Calculations on In3N2As in I-4m2 with DFT (LDA) yield an average DOS within approximately ±0.2 eV of the Fermi level of 0.176 states/eV per atom.

With DFT-HSE06, we obtain for Si5CGe4 in R3m (-1% uniaxial strain along [0001]) an average DOS within approximately ±0.2 eV of the Fermi level of 0.034 states/eV per atom, an elastic strain energy of 1.263 meV atom⁻¹ and a σ_uniaxial (tensile > 0) of -2.129 GPa.

With DFT-HSE06, we obtain for orthorhombic Ag3Sn an average DOS within approximately ±0.2 eV of the Fermi level of 0.212 states/eV per atom.

Calculations on LaOsSi3 in I4mm (on the lattice of LaFeSi3) with DFT-r2SCAN yield an average DOS within approximately ±0.2 eV of the Fermi level of 0.336 states/eV per atom.

With r²SCAN+SOC, we obtain for CoB in P-6m2 an average DOS within approximately ±0.2 eV of the Fermi level of 0.392 states/eV per atom.

With LDA (VWN), we obtain for Au4Ag2ZnCd in I4/mmm an average DOS within approximately ±0.2 eV of the Fermi level of 0.292 states/eV per atom.

With mBEEF, we obtain for LaAuSeTe in R-3m an average DOS within approximately ±0.2 eV of the Fermi level of 0.029 states/eV per atom.

With DFT-HSE06, we obtain for LaYS2 in P4/mmm an average DOS within approximately ±0.2 eV of the Fermi level of 0.437 states/eV per atom, a mean magnitude of the group velocity on the Fermi surface of 8.430 10⁵ m/s, a shear modulus (VRH average) of 44.90 GPa, an aggregate Young's modulus Y (VRH) of 115.9 GPa, an elastic stiffness constant C11 of 149.9 GPa and an elastic stiffness constant C12 of 100.7 GPa.

Calculations on LaIrGa5 in P4/mmm (lattice fixed to that of LaCoGa5) with WC yield an average DOS within approximately ±0.2 eV of the Fermi level of 0.302 states/eV per atom.

With AM05, we obtain for IrPdO4 in Cmmm ((001) in-plane biaxial strain of +2.25%, no out-of-plane cell relaxation) an average DOS within approximately ±0.2 eV of the Fermi level of 0.856 states/eV per atom and a largest local magnetic moment (spin contribution) of 0.000 μ_B.

With OFR2, we obtain for Al2Cu in C2/c an average DOS within approximately ±0.2 eV of the Fermi level of 0.335 states/eV per atom.

With DFT (LDA), we obtain for Mo2TiTe6 in C2/m (lattice fixed to that of Zr2TiTe6) an average DOS within approximately ±0.2 eV of the Fermi level of 0.703 states/eV per atom.